Simulation summary

## hydroxylated α-cristobalite SiO2(101) with 4.9 single silanols per nm², reaction O-AlMeCl* + O3 → O-AlCl(OOOMe)* (oxidant's insertion; following O-H* + AlMe2Cl → O-AlMeCl* + CH4; the grafted Al is bonded to one O and one OH of the surface), 1.63 nm² supercell
ωB97M-V//r2SCAN+rVV10 results
remark: not checked against measurements
energy of the product relative to the separated reactants: -3.70 eV

## gaseous Sb2, name: diantimony
binary-encounter-Bethe (BEB) theory on G0W0 levels//ωB97X-D3(BJ) results
remark: not checked against measurements
electron energy at the peak of the ionisation cross section: 44 eV

## CH2CHCHCH_ads → CHCHCHCH_ads + H_ads on aluminum-terminated Ni2Al3(10-11)
r2SCAN+rVV10//rev-vdW-DF2 results
remark: the same calculation in rev-vdW-DF2 missed its lab check
activation barrier relative to the adsorbed reactant: 1.52 eV

## NiAl (nickel monoaluminide) (Pm-3m, cubic), randomly distributed Sb_Al substitutional defects, concentration 6% on the aluminum sublattice, 2.8 per 100 sites overall
LDA on PBEsol geometries results
Fermi-level DOS per atom: 0.38 states/(eV atom)